{"compound": "ScNi6AsP3", "space_group": "P-6m2", "method": "PET-OMAD-S (machine-learned potential)", "volume [Å³/atom]": 12.1}